First-principles data

With DFT (r2SCAN), we obtain for CuF₂Na (space group #166) a mean atomic volume of 13.9 Å3/atom.
With DFT (r2SCAN), we obtain for BaMgO₆SrW (space group #216) a Ba 5p PDOS per atom integrated over occupied states of 5.9, a barycentre of the filled part of the Ba 5p band referenced to the valence band edge E_v of -10.13 eV, a W 5d PDOS per atom integrated over occupied states of 3.1, a barycentre of the filled part of the W 5d band referenced to the valence band edge E_v of -4.09 eV, an O 2p PDOS per atom integrated over occupied states of 5.1 and a barycentre of the filled part of the O 2p band referenced to the valence band edge E_v of -2.08 eV.